First-principles data

formula & symmetry & functional & result \\
\hline
orthorhombic Eu2Rh5B4 & Fmmm, orthorhombic & r2SCAN+U & average on-site plus induced spin moment μs per Eu 6.9 μ_B \\
monoclinic La2Zn2Ge & C2/m, monoclinic & DFT (r2SCAN) & ωp 2.28 eV; Fermi velocity vF (rms) 2.83 ×10⁵ m/s; product of electrical resistivity ρ and carrier mean free path λ 28.9 ×10⁻¹⁶ Ω m²; smallest intraband plasma frequency 1.66 eV; largest intraband plasma frequency 2.70 eV; resistivity–mean free path product along the best axis 20.7 ×10⁻¹⁶ Ω m² \\